Calculations on Mn1 S4 Ta1 (space group C2/m) with r2SCAN+rVV10 yield an exfoliation energy of 21.5 meV/Å², an exfoliation energy of 73 meV/atom, a layer states at Fermi level of 0.32 per eV per atom, a layer work function of 5.64 eV and a layer net moment of 3.87 μB per formula unit.
Calculations on Br3 La1 N1 Y1 (space group C2/m) with r2SCAN+rVV10 yield an exfoliation energy of 13.7 meV/Å², an exfoliation energy of 46 meV/atom, a layer ionisation energy of 6.20 eV and a layer electron affinity of 3.88 eV.
With r2SCAN+rVV10, we obtain for Ca2Ni (space group C2/m) an exfoliation energy of 60.8 meV/Å², an exfoliation energy of 239 meV/atom, a layer states at Fermi level of 0.47 per eV per atom, a layer work function of 2.99 eV and a layer net moment of 0.11 μB per formula unit.
With r2SCAN+rVV10, we obtain for C8H12CuN4O6V2 (space group P21/c) an exfoliation energy of 18.0 meV/Å², an exfoliation energy of 25 meV/atom, a layer ionisation energy of 5.30 eV and a layer electron affinity of 3.48 eV.
With r2SCAN+rVV10, we obtain for Ag1 Hg2 N1 O5 (space group Pnma) an exfoliation energy of 38.6 meV/Å², an exfoliation energy of 179 meV/atom and a layer ionisation energy of 5.60 eV.
Calculations on YTeCl (space group Pmmn) with r2SCAN+rVV10 yield an exfoliation energy of 11.3 meV/Å², an exfoliation energy of 47 meV/atom and an exfoliation energy from a better stacking of 12.0 meV/Å².
With r2SCAN+rVV10, we obtain for As1 Sb2 Se1 (space group Cm) an exfoliation energy of 41.5 meV/Å², an exfoliation energy of 181 meV/atom, a layer states at Fermi level of 0.41 per eV per atom, a layer step in vacuum level of 0.14 eV and a layer thickness between outermost nuclei of 2.74 Å.
With r2SCAN+rVV10, we obtain for GdTe3 (space group Cmcm) an exfoliation energy of 23.0 meV/Å², an exfoliation energy of 54 meV/atom, a layer states at Fermi level of 0.17 per eV per atom, a layer work function of 5.00 eV and a layer thickness between outermost nuclei of 9.19 Å.
With r2SCAN+rVV10, we obtain for Nb1 Se1 Ti1 (space group P4/nmm) an exfoliation energy of 30.2 meV/Å², an exfoliation energy of 57 meV/atom, a layer states at Fermi level of 0.49 per eV per atom, a layer work function of 4.42 eV and a layer thickness between outermost nuclei of 7.05 Å.
With r2SCAN+rVV10, we obtain for Pb1 Po4 Sb2 (space group R-3m) an exfoliation energy of 26.2 meV/Å², an exfoliation energy of 65 meV/atom and a layer ionisation energy of 4.72 eV.
With r2SCAN+rVV10, we obtain for Sb3 Sc1 Te6 (space group R-3m) an exfoliation energy of 18.5 meV/Å², an exfoliation energy of 58 meV/atom and an exfoliation energy from a better stacking of 18.7 meV/Å².
With r2SCAN+rVV10, we obtain for La2 Mg1 Ru1 (space group Cmcm) an exfoliation energy of 103.9 meV/Å², an exfoliation energy of 382 meV/atom, a layer states at Fermi level of 0.63 per eV per atom, a layer work function of 3.59 eV and a layer thickness between outermost nuclei of 7.69 Å.
With r2SCAN+rVV10, we obtain for Bi1 Br1 Cu3 O8 Se2 (space group Pmmn) an exfoliation energy of 43.4 meV/Å², an exfoliation energy of 88 meV/atom and a layer ionisation energy of 5.22 eV.
Calculations on P1 Pd1 Sr6 (space group C2/m) with r2SCAN+rVV10 yield an exfoliation energy of 50.3 meV/Å², an exfoliation energy of 337 meV/atom, a layer states at Fermi level of 1.11 per eV per atom, a layer work function of 2.55 eV and a layer thickness between outermost nuclei of 3.88 Å.
With r2SCAN+U+rVV10, we obtain for Cl2 F2 Fe1 Tl2 (space group C2/m) an exfoliation energy of 22.1 meV/Å², an exfoliation energy of 73 meV/atom and a layer ionisation energy of 5.30 eV.
Calculations on Br2 Pb2 Te1 (space group P-3m1) with r2SCAN+rVV10 yield an exfoliation energy of 12.7 meV/Å², an exfoliation energy of 45 meV/atom, a layer ionisation energy of 6.54 eV and a layer electron affinity of 4.36 eV.
Calculations on CrS2 (space group R-3m) with r2SCAN+rVV10 yield an exfoliation energy of 19.9 meV/Å², an exfoliation energy of 71 meV/atom, an exfoliation energy without relaxing the layer of 39.0 meV/Å², a layer states at Fermi level of 0.71 per eV per atom and a layer work function of 6.45 eV.
Calculations on PuSnCl5 (space group P21/m) with r2SCAN+rVV10 yield an exfoliation energy of 13.5 meV/Å², an exfoliation energy of 60 meV/atom and a layer ionisation energy of 6.27 eV.
Calculations on Ca2IBr3 (space group R-3m) with r2SCAN+rVV10 yield an exfoliation energy of 9.5 meV/Å², an exfoliation energy of 50 meV/atom, a layer ionisation energy of 7.49 eV and a layer electron affinity of 2.60 eV.
Calculations on Ca2 Co1 Si1 (space group R3m) with r2SCAN+rVV10 yield an exfoliation energy of 54.5 meV/Å², an exfoliation energy of 184 meV/atom, a layer states at Fermi level of 0.88 per eV per atom, a layer work function of 3.05 eV and a layer thickness between outermost nuclei of 3.69 Å.
Calculations on Br2 Te2 Th1 (space group C2/m) with r2SCAN+rVV10 yield an exfoliation energy of 15.0 meV/Å², an exfoliation energy of 77 meV/atom and a layer ionisation energy of 5.78 eV.
Calculations on Sb1 Se1 V1 (space group C2/m) with r2SCAN+rVV10 yield an exfoliation energy of 23.4 meV/Å², an exfoliation energy of 91 meV/atom, an exfoliation energy from a better stacking of 24.3 meV/Å², a layer states at Fermi level of 0.39 per eV per atom and a layer work function of 4.64 eV.
Calculations on SrTe2F10 (space group C2/c) with r2SCAN+rVV10 yield an exfoliation energy of 28.4 meV/Å², an exfoliation energy of 49 meV/atom and a layer ionisation energy of 7.88 eV.
With r2SCAN+rVV10, we obtain for B2 Ca1 H13 N3 (space group P21/c) an exfoliation energy of 21.4 meV/Å², an exfoliation energy of 20 meV/atom, a layer ionisation energy of 5.36 eV, a layer electron affinity of 0.61 eV and a layer thickness between outermost nuclei of 8.99 Å.